Calculated properties

Within DFT-HSE06, Li2SrPbSb2 in P-3m1 is found to have a V/N of 27 Å^3/atom.

Pd2P4S5O7 in P1 was studied in r²SCANh, where its V/N equals 17 Å^3/atom.